With r2SCAN+rVV10, we obtain for Amm2 BaTiO3(010) on F-43m BP(110) a W_sep of 1.57 J/m², a minimum interfacial distance of 1.45 Å and an interfacial dipole of -1.79 eV.